DFT-LDA gives Mo2STeSe2 (space group Pm) (remark: doubtful: it includes the strain energy of another functional's geometry) an energy of mixing from Mo2STe3 and Mo2SSe3 in the Pm structure of -11.76 meV/atom.

HSE06 hybrid DFT gives Br6 Ir1 K2 (space group C2/m, no. 12) a largest spin moment on one atom of 0.676 μB.

DFT (PBEsol) gives Co1 F6 Rh1 (space group R-3, no. 148) a net magnetic moment of 0.50 μB per atom.

r2SCAN meta-GGA gives the (010) surface of Ba2SbSnP (space group P21/m) (9.2 Å film) an ionization potential of 3.61 eV.